Computed values

a-Ta$_{60}$Ti$_{15}$N$_{25}$, amorphized by a melt-quench cycle / PBEsol (remark: a learned potential made the glass) / shortest d(Ti–Ti): 2.66 Å / Ti–N distance of closest approach: 1.88 Å / Ti–Ta distance of closest approach: 2.53 Å / shortest d(N–N): 2.60 Å / N–Ta distance of closest approach: 1.98 Å / shortest d(Ta–Ta): 2.53 Å